{"compound": "PbZr3C", "space_group": "Cmcm, #63", "system": "under biaxial strain of -1.6% in the (010) plane", "method": "r2SCAN", "largest C–ligand distance in the first coordination shell [Å]": 2.318, "strain perpendicular to the (010) plane [%]": 2.753}
{"compound": "WMnFeZn", "space_group": "F-43m", "method": "PBEsol", "remark": "without LO-TO splitting", "highest phonon wavenumber at q = 0 (without LO–TO splitting) [cm⁻¹]": 271}
{"compound": "anti-Ruddlesden–Popper Ca4As2O", "space_group": "I4/mmm, #139", "system": "(100) plane strained biaxially by +1.5%, remaining dimensions unchanged", "method": "HSE06", "average nearest-neighbor distance ⟨d_NN⟩ [Å]": 2.605, "minimum first-shell distance around O [Å]": 2.273, "largest O–ligand distance in the first coordination shell [Å]": 2.307}
{"compound": "AlAgCu4Co2", "space_group": "Pmm2, #25", "method": "PBEsol+DMFT", "max. long-lived d moment (PM state) [μ_B]": 1.210, "highest instantaneous on-site magnetic moment of the d electrons [μ_B]": 1.681, "m*/m_band": 2.688}
{"compound": "NiMo2As", "space_group": "P21/m, #11", "method": "MACE-MPA-0 (machine-learned potential)", "compression modulus [GPa]": 205}
{"compound": "PtVGe", "space_group": "P21/m, #11", "method": "PBEsol", "remark": "without LO-TO splitting", "highest phonon wavenumber at q = 0 (without LO–TO splitting) [cm⁻¹]": 315}
{"compound": "GeH3Cl", "space_group": "Cmc21, #36", "system": "at 1 GPa", "method": "HSE06+D3", "remark": "doubtful", "harmonic average of the effective mass of holes over crystal directions [m_0]": 1.280}
{"compound": "Pt6CrY", "space_group": "P4/mmm, #123", "method": "HSE06", "D(E) averaged from about 0.2 eV below to about 0.2 eV above E_F [states/eV per atom]": 0.603, "spin polarisation of the electronic states near the Fermi level [%]": 38.48, "max. atomic spin moment m_s [μ_B]": 3.366}
{"compound": "SnPt2S3Se3", "space_group": "Cm", "method": "rev-vdW-DF2", "lattice constant a [Å]": 12.03, "lattice constant b [Å]": 3.721, "c [Å]": 9.193, "density [g/cm3]": 7.056, "average nearest-neighbor distance ⟨d_NN⟩ [Å]": 2.457, "lattice parameter β (conventional cell) [°]": 105.7}
{"compound": "ordered Hf0.5Zr0.5GeAs", "space_group": "P4mm, #99", "method": "PET-OMAD-S (machine-learned potential)", "volume [A^3/atom]": 18.2}
{"compound": "Al2Pt2CoCrTi2", "space_group": "Pmmm, #47", "method": "PET-OMat-S (machine-learned potential)", "lowest optical-branch frequency at the BZ center (negative for an imaginary mode) [cm⁻¹]": 89.44}
{"compound": "PbMnSc", "space_group": "P4/nmm, #129", "system": "cell parameters taken from ScMnGe", "method": "PBEsol", "D(E) averaged from about 0.2 eV below to about 0.2 eV above E_F [states/eV per atom]": 0.627, "spin polarisation of the electronic states near the Fermi level [%]": -21.29, "max. atomic spin moment m_s [μ_B]": 2.109, "M_orb for the most magnetic atomic species [μ_B]": 0.021}
{"compound": "MnKF2Cl2", "space_group": "P4/mmm, #123", "method": "PBEsol", "magnetic moment [μB per atom]": 0.67}
{"compound": "Pb3O4", "space_group": "Pbam, #55", "method": "HSE06", "electron effective mass [m_0]": 0.47}
{"compound": "Sn2InFe3", "space_group": "P6/mmm, #191", "system": "at 4 GPa", "method": "r2SCAN", "calculated band gap [eV]": 0.00}
{"compound": "VSn2PtS8", "space_group": "P-3m1", "system": "spins ferromagnetic", "method": "r²SCAN+rVV10", "lattice constant a [Å]": 3.557, "c [Å]": 22.70, "density [g/cm3]": 4.942, "average nearest-neighbor distance ⟨d_NN⟩ [Å]": 2.477}
{"compound": "Ge2Bi2S5", "system": "free-standing 2D crystal, cell parameters taken from Ge2Bi2Se5", "method": "HSE06", "average nearest-neighbor distance ⟨d_NN⟩ [Å]": 2.752, "distance between the outermost atomic planes [Å]": 12.42, "mean distance between the S site and its first-shell neighbors [Å]": 2.819}
{"compound": "TaRu", "space_group": "P4/mmm", "system": "at 8 GPa", "method": "r2SCAN", "D(E) averaged from about 0.2 eV below to about 0.2 eV above E_F [states/eV per atom]": 0.905, "average v_F [10⁵ m/s]": 5.252}
{"compound": "SnSc4Se3", "space_group": "Cmmm, #65", "method": "HSE06", "volume [A^3/atom]": 21.5}
{"compound": "ZnNiMn2C", "space_group": "P4/mmm, #123", "system": "parallel spin configuration", "method": "AM05", "max. atomic spin moment m_s [μ_B]": 1.763}
{"compound": "GaCo4Fe3", "space_group": "P4/mmm, #123", "method": "PBEsol", "lattice constant a [Å]": 3.971, "c [Å]": 5.632, "density [g/cm3]": 8.844, "average nearest-neighbor distance ⟨d_NN⟩ [Å]": 2.425}
{"compound": "RhKCl6", "space_group": "R-3, #148", "method": "SevenNet-0 (machine-learned potential)", "remark": "doubtful: it relaxed to a cell whose proportions differ from the given one's by over 8%; without LO-TO splitting", "highest phonon wavenumber at q = 0 (without LO–TO splitting) [cm⁻¹]": 322}
{"compound": "MnLa2KO5", "space_group": "Immm, #71", "system": "parallel spin configuration", "method": "HSE06", "max. atomic spin moment m_s [μ_B]": 3.298}
{"compound": "MoMg2O5", "space_group": "Cmcm, #63", "system": "at 15 GPa", "method": "DD-r²SCANH", "calculated direct gap E_g,dir [eV]": 4.113}